DFT results

Formula  Symmetry  Case  Method  Remark  Result  experiment
ScAlN$_{2}$  P4/mmm  +3% shear strain between [100] and [001]  optB86b-vdW  -  m$_{e}$* 0.23 m_e  -
BC2N  P2221  +2% uniaxial strain along [001]  GGA-PBEsol  -  lattice parameter a 3.572 Å; unit-cell parameter b 3.624 Å; c-axis lattice parameter 3.659 Å; crystallographic density D$_{x}$ 3.425 g/cc; average nearest-neighbour interatomic distance 1.555 Å; shortest bond length from B to its first coordination sphere 1.578 Å  -
HfTaO$_{4}$  R-3m  -  LDA (VWN)  -  density of states within about 0.2 eV of the Fermi energy 0.861 states/eV per atom  -
Gd$_{2}$GaAlO$_{6}$  Cm  -  GGA-PBEsol  -  formation energy per atom -3.03 eV per atom  -
Ag$_{2}$CoSb  Fm-3m  on the lattice of Ag2CoAl  GGA-PBE  -  average nearest-neighbour interatomic distance 2.701 Å; mean distance between the antimony site and the 8 closest atoms 2.701 Å  -
ZrGeSi$_{2}$O$_{8}$  C2/m  -  GLLB-SC  -  direction-averaged hole mass m$_{h}$ (harmonic mean) 1.848 m_e  -
AgSbCl4  C2/m  +2% biaxial strain in the (100) plane  PBE+D3(BJ)  -  lattice parameter a 11.60 Å; unit-cell parameter b 4.022 Å; c-axis lattice parameter 7.130 Å; crystallographic density D$_{x}$ 3.762 g/cc; average nearest-neighbour interatomic distance 2.679 Å; shortest bond length from Cl to its first coordination sphere 2.642 Å  -
CdGeAs$_{4}$N$_{2}$  P-6m2  -  GGA-PBE  doubtful: it includes the strain energy of another functional's geometry  formation energy per atom 0.63 eV per atom  -
chalcopyrite zinc tin diarsenide  I-42d  -  PET-OMat-S (machine-learned potential)  -  C$_{44}$ 37.01 GPa; Poisson's ratio (Voigt–Reuss–Hill average) 0.270; polycrystalline longitudinal sound velocity 4.080 km/s; polycrystalline shear wave velocity 2.290 km/s; θ$_{D}$ from the mean sound velocity 255.1 K  transverse speed of sound 2.49 km/s, Debye temperature 271 K (chalcopyrite, calorimetric, 0 K value, low-temperature specific heat)
W$_{3}$MoSe$_{8}$  Pmm2  +3% uniaxial strain along [010], other dimensions held  PBE+D3(BJ)  doubtful  m$_{e}$* 0.75 m_e  -
In$_{10}$P$_{8}$SbAs  Pm  -  r²SCAN  doubtful: it includes the strain energy of another functional's geometry  formation energy per atom -0.34 eV per atom  -
Mo$_{5}$RuAl$_{2}$  P-4m2  +0.8% biaxial strain in the (110) plane  GGA-PBEsol  -  out-of-plane strain ε$_{⊥}$ for the (110) orientation -0.622 %  -